Calculated properties

r2SCAN+rVV10//rev-vdW-DF2 predicts that the reaction Mo(CH2CHCH2)Cp(CO)2* + O* → MoCp(CO)2* + CH2CH(CH2)O* on Mo(111) (remark: the same calculation in rev-vdW-DF2 missed its lab check; a lower path, on which other bonds change too, may exist; the barrier may be far too high, as the path may not begin at the reactant's lowest pose; only an estimate, as no saddle converged) has an activation barrier from the separately adsorbed reactants of 1.49 eV.